First-principles data

Task: estimate the SevenNet-l3i5 (machine-learned potential) result for neutral V$_{\mathrm{Ag}}$ (site 4 of 4) in Al$_{3}$Ag$_{4}$Co (space group R3m) (pure-element reservoirs, 32-atom supercell).
Answer: defect formation enthalpy ΔH$_{f}$ 0.72 eV

Q: What does hybrid DFT (HSE06) give for the (001) surface plane of Al$_{8}$Ir$_{2}$W (space group Immm) (11.0-Å-thick slab)?
A: The E$_{vac}$ − E$_{F}$ is 4.87 eV.

Task: estimate the DFT (r2SCAN) result for Se substituting for S (site 3 of 3) in La3TiAlS7 (space group P63) (1 in 14).
Answer: D(E) averaged from about 0.4 eV below to about 0.4 eV above E$_{F}$ 0.162 states/eV per atom, degree of spin polarisation around E$_{F}$ 88.76 %, total spin magnetic moment of the cell 4 μB and max. atomic spin moment m$_{s}$ 1.313 μB

Q: What does DFT (r2SCAN) give for the (100) surface plane of Al$_{3}$Ga$_{2}$As$_{3}$Sb$_{2}$ (space group Imm2) (6.2-Å-thick slab)?
A: The E$_{vac}$ − E$_{CBM}$ is 4.85 eV.

Q: What does hybrid DFT (HSE06) give for neutral V$_{\mathrm{O}}$ in Sr$_{2}$Sb$_{2}$O$_{2}$S$_{3}$ (space group C2/m) (calculated in a cell of 27 atoms)?
A: The maximum host-atom displacement is 0.294 Å.

Task: estimate the hybrid DFT (HSE06) result for the (100) surface plane of In$_{2}$Au$_{3}$Pt (space group C2/m) (19.0-Å-thick slab).
Answer: computed band-gap energy 0.00 eV

Q: What does DFT (LDA) give for As$_{\mathrm{Se}}$ (next to 2 Ge and 1 Sn) in a sheet of ordered Sn$_{0.5}$Ge$_{0.5}$Se (1 out of 16) (remark: doubtful)?
A: The E$_{vac}$ − E$_{F}$ is 4.73 eV.

Q: What does MS1 give for Al12GeP7As2Sb2 (space group P1) (middle pair) (remark: doubtful: it includes the strain energy of another functional's geometry)?
A: The E$_{int}$ of the pair (< 0 for attraction) is 0.103 eV.

Q: What does DFT (r2SCAN) give for a neutral Mo-on-Ag antisite in Mo7Ag (space group P4/mmm) (32-atom cell)?
A: The maximum host-atom displacement is 0.079 Å.

Task: estimate the DFT (r2SCAN) result for a (10-10) film of InRuLa$_{3}$ (roughly 13 angstroms thick, using the ordered phase's crystallographic axes, outermost lanthanum atoms replaced by yttrium).
Answer: D(E) averaged from about 0.2 eV below to about 0.2 eV above E$_{F}$ 0.727 states/eV per atom

Task: estimate the DFT (r2SCAN) result for neutral V$_{\mathrm{Ir}}$ (site 1 of 2) in RhIr$_{2}$Cr (space group I$\bar{4}$m2) (calculated in a cell of 32 atoms).
Answer: D(E) averaged from about 0.4 eV below to about 0.4 eV above E$_{F}$ 0.950 states/eV per atom, degree of spin polarisation around E$_{F}$ 15.95 % and max. atomic spin moment m$_{s}$ 2.788 μB

Task: estimate the DFT (r2SCAN) result for Ba$_{\mathrm{Rb}}$ in RhRb$_{2}$F$_{6}$ (space group P$\bar{3}$m1) (1 out of 6).
Answer: total spin magnetic moment of the cell 2 μB and max. atomic spin moment m$_{s}$ 0.431 μB

Task: estimate the PBEsol+D3 result for the (100) surface plane of Al$_{2}$InAsSb$_{2}$ (space group Imm2) (10.8-Å-thick slab).
Answer: E$_{vac}$ − E$_{CBM}$ 4.10 eV

Task: estimate the r2SCAN+SOC result for neutral C$_{\mathrm{i}}$ in SnAlGa$_{5}$ (space group P4/mmm) (pure-element reservoirs, 28-atom supercell) (remark: doubtful).
Answer: defect formation enthalpy ΔH$_{f}$ 4.91 eV

Q: What does DFT (r2SCAN) give for Ir substituting for Ru in W2RuNi (space group P4/mmm) (1 in 8)?
A: The substitution energy is -0.57 eV.

Q: What does PBEsol+DMFT give for vanadium incorporated on the Ga sublattice in zinc-blende GaAs (1 out of 16)?
A: The maximum long-time d-shell magnetic moment in the paramagnetic phase is 2.241 μB and the largest instantaneous d-shell moment m$_{inst}$ is 2.583 μB.